Compound & Space group & Case & Functional & Calculated band gap Eg [eV] \\
\hline
Ga3Tl3SSe5 & Cm & - & r2SCAN+D3(BJ) & 0.38 \\
Al2Ge4O11 & P-1 & in the Al2Si4O11 lattice & r2SCAN+D3(BJ) & 3.00 \\